First-principles data

HSE06 on r2SCAN geometries gives an In atom (bonded to 5 O; 3.61 Å from the defect) at an O vacancy (charge 0; the missing O was bonded to 2 Ga and 1 Zn; nearest metals Ga at 2.1 Å, Ga at 2.4 Å, Zn at 2.6 Å, In at 3.6 Å and In at 3.6 Å) in amorphous InGaZnO4 of low density (4.75 g/cm³) (remark: such values missed their lab check, which had only other elements; a learned potential made the glass) a quadrupole coupling C_Q of ¹¹⁵In of 296 MHz.